When SRO327 [I4/mmm] is calculated with r2SCAN, for the best-conducting or the mean polarisation, the ħω_p of the lowest plasmon (most conductive polarisation or polarisation average) is 1.48 eV.